## CdGe2O4Zn [Pm, No. 6]
rSCAN results
remark: doubtful: it includes the strain energy of another functional's geometry
formation energy: -1.29 eV atom⁻¹

## AgOSeY [R-3m, No. 166]
HSE06 hybrid DFT results
formation energy: -2.05 eV atom⁻¹

## Pb2Se3S [Fmm2]
PET-OMAD-S (machine-learned potential) results
formation energy: -0.31 eV atom⁻¹

## I2OS [P2_1/m, No. 11]
rVV10 results
formation energy: -0.58 eV atom⁻¹

## HfNi2Si2 [I4/mmm]
RPA@r²SCAN results
formation energy: -0.66 eV atom⁻¹

## HfN3RuV [Imm2, No. 44]
HSE06 hybrid DFT results
remark: doubtful: a missing or small moment may come from starting with too little spin, or none
formation energy: -0.74 eV atom⁻¹

## Cd2S2Se2Sn [Fmm2, No. 42]
DFT (PBEsol) results
formation energy: -0.48 eV atom⁻¹

## BeCd3Se2Te2 [Cmm2, No. 35]
MACE-MPA-0+D3(BJ) (machine-learned potential) results
formation energy: -0.43 eV atom⁻¹

## Hf2NPd [R-3m, No. 166]
HSE06 hybrid DFT results
remark: doubtful: it includes the strain energy of another functional's geometry
formation energy: -1.17 eV atom⁻¹

## As9Ba4P3 [P1, No. 1]
DFT (PBEsol) results
formation energy: -0.63 eV atom⁻¹

## Mg3NbPt6Ta2 [Cmmm, No. 65]
DFT-LDA results
formation energy: -0.79 eV atom⁻¹

## BaCu2InS4 [I222, No. 23]
r2SCAN meta-GGA results
formation energy: -0.96 eV atom⁻¹